Computed values

| Compound | Case | Theory | Workfunction [eV] |
|---|---|---|---|
| bare Ru(0001) surface | inhibitor layer of (tert-butyl)(dimethylamino)dimethylsilane (bound by SiMe2(tBu)(NMe2) → SiC8H20N* + ½ H2), lateral cell area 1.57 nm², 0.6 molecules per square nanometre | r2SCAN+rVV10 | 4.05 |